Within r2SCAN+rVV10, LiTlMg₂Zn₄S₈ (#111) is found to have a B0 of 64 GPa.